formula, symmetry, case, method, remark, result
a-SiO2 slab with 4.1 surface OH per nm², -, "PCl3 adsorbed, 1.45 nm² surface unit cell", transition-state theory on r2SCAN+rVV10, not checked against measurements; one patch of a glass that a learned potential made; the slab has a lower form, Arrhenius activation energy of molecular desorption (250 °C) 0.52 eV; log10 of the prefactor of molecular desorption in s⁻¹ (250 °C) 15.9; log10 of the rate constant of molecular desorption in s⁻¹ (150 °C) 9.7; log10 of the rate constant of molecular desorption in s⁻¹ (250 °C) 10.9; log10 of the rate constant of molecular desorption in s⁻¹ (350 °C) 11.7; log10 of the rate constant of molecular desorption in s⁻¹ (450 °C) 12.3
CSi, F-43m, "V_Si at the Si core of the Lomer edge dislocation, Burgers vector 1/2⟨110⟩, line along ⟨110⟩, glide plane (001), core structure: 5/7 ring, one defect per 12.3 Å of line", r2SCAN meta-GGA, this method missed its lab check in Si; the crystal between the cell's cores is strongly sheared; a neighbour fills the vacancy at the core or in the bulk, "binding energy to the dislocation (positive if they attract, Fermi level 0.34 eV above the valence band) 2.97 eV; binding energy to the dislocation (positive if they attract, Fermi level 1.66 eV above the valence band) 3.30 eV"
a-InGaZnO4 obtained at a quenching rate of 270 K ps⁻¹, -, "In atom (bonded to 6 O; 3.82 Å from the defect) at interstitial H (charge -1; as H on metal; nearest metals In at 1.8 Å, In at 1.9 Å, In at 2.6 Å, Zn at 3.2 Å and In at 3.6 Å)", LAK on r2SCAN geometries, "such values missed their lab check, which had only other elements; a learned potential made the glass; usually not the lowest form at this charge", quadrupole coupling C_Q of ¹¹⁵In -182 MHz
CoSi, P2_13, "unsupported 1.31-nm-thick nanosheet with (100) faces, made, 24 atomic layers thick, both Co/Si surface layers 0.87 Å above the subsurface Co/Si layer as cut", PBEsol + non-self-consistent spin-orbit coupling on rescaled r2SCAN geometries, functionals differ widely on its moments, density of states at the Fermi level 0.530 states/(eV atom)
HCl adsorbed at 2.3 nm⁻² on hydroxylated bixbyite In2O3(111) bearing 3.4 bridge-bonded OH per nm², -, "removal of one surface atom as InCl3(g), surface unit cell of 1.78 nm²", RPBE//r2SCAN+rVV10, "not checked against measurements; a rebuilt layer, which a real surface needn't reach; an upper bound", "removal energy (at the easiest site found, with any ligands taken from the surface) 3.22 eV"
"aqueous GeCl3-OGeH3 + HCl reaction (Ge–O cleavage, GeO2 cluster model)", -, "3 extra explicit H2O, [preassociated etchant] = 1 M, associative alternative to the lowest-energy path found", ωB97M-V/SMD//B3LYP-D4, this method missed its lab check, Gibbs energy barrier at 25 °C (largest rise from the reactants or any minimum reached first) 54.6 kJ/mol
the reaction CH2CHCCH* → CHCHCCH* + H* on Ru(10-11), -, -, harmonic transition-state theory on optB88-vdW//rev-vdW-DF2, the same calculation in rev-vdW-DF2 missed its lab check on barriers, "log10 of the forward rate constant in s⁻¹ (200 °C) 10.4; log10 of the forward rate constant in s⁻¹ (300 °C) 10.9; log10 of the forward rate constant in s⁻¹ (400 °C) 11.2; log10 of the backward rate constant in s⁻¹ (300 °C, per site at unit coverages) 7.2; log10 of the reaction probability per collision from the gas (300 °C) 0.0"
Mo(110) with adsorbed Cl2 and no other surface species or termination layer, -, "coverage 0.89 per nm², reacted: split into 2 × Cl (on Mo), 1 Cl-Cl bond opened", rev-vdW-DF2, the same calculation in r2SCAN+rVV10 missed its lab check, reactive adsorption energy from the gas (negative if exothermic) -6.07 eV
CNTi2, I4_1/amd, "copper diffusion via vacancies, atomically ordered alloy, impurity substituting for titanium and paired with a vacant titanium site", RPBE on r2SCAN geometries, not checked against measurements; activation energies built on it missed their lab check, migration barrier (in all three dimensions) 3.15 eV; top of the highest hop in which the guest moves (above the lowest guest-vacancy pair) 0.74 eV
3-layer stack of GaSe in AbbA CaaC AbbA stacking, -, "anion positions in capital letters, lowest atomic plane first", DFT-LDA, not checked against measurements, mean electrostatic potential at layer 2's atoms minus layer 1's (from the bottom) 42.3 mV; mean electrostatic potential at layer 3's atoms minus layer 2's (from the bottom) -42.3 mV
"loss of one I atom from adsorbed SiHI3 to the surface, forming SiHI2* and I*, on Si-terminated CoSi2(111)", -, -, optB88-vdW//rev-vdW-DF2, the same calculation in rev-vdW-DF2 missed its lab check, activation barrier from the adsorbed reactant 0.48 eV; energy of the transition state relative to the gas-phase reactant -0.32 eV
exchange reaction GeH4(g) + SiH2Cl2(g) → GeH3Cl(g) + SiH3Cl(g), -, -, PBE0-D3(BJ)//ωB97X-D3(BJ), not checked against measurements, reaction enthalpy at 298 K 28.2 kJ/mol